{"compound": "Pt2Mo-type VNi2", "system": "ε_biax = +0.8% in the (010) plane", "method": "r²SCAN", "remark": "without LO-TO splitting", "maximum zone-center phonon frequency (no LO-TO splitting) [1/cm]": 276}
{"compound": "RuRh4Al5", "space_group": "P4/mmm", "method": "r²SCAN", "remark": "without LO-TO splitting", "maximum zone-center phonon frequency (no LO-TO splitting) [1/cm]": 414}
{"compound": "GeSn4C", "space_group": "Cm", "system": "under 4.5 GPa", "method": "r²SCAN", "remark": "without LO-TO splitting", "maximum zone-center phonon frequency (no LO-TO splitting) [1/cm]": 636}
{"compound": "Mg2Hg2SSeTe2", "space_group": "Cmm2", "method": "r²SCAN", "remark": "without LO-TO splitting", "maximum zone-center phonon frequency (no LO-TO splitting) [1/cm]": 324}